Calculated properties

GaEt3 adsorbed on hydroxylated monoclinic HfO2(001), with 7.6 bridging OH per nm², coverage 0.95 per nm², intact by r2SCAN+rVV10 => E_def(surface) 0.26 eV, energy cost of distorting the adsorbate from its free geometry to its adsorbed geometry 0.41 eV, E_int between the deformed adsorbate and surface -2.05 eV, non-local dispersion part of the adsorption energy -0.66 eV
NH2 adsorbed on amorphous Si3N4 with 4.3 F and 4.3 NH per nm², coverage 0.86 per nm², intact by r2SCAN+rVV10 (remark: one small patch, and a learned potential made the glass; the surface is metastable, as it has a lower form; a bond of the surface opens) => E_def(surface) 3.68 eV, energy cost of distorting the adsorbate from its free geometry to its adsorbed geometry 0.06 eV, E_int between the deformed adsorbate and surface -5.51 eV, non-local dispersion part of the adsorption energy -0.13 eV, adsorption-induced change in zero-point energy 0.19 eV, ω_max of the adsorbate (harmonic) 3669 cm^-1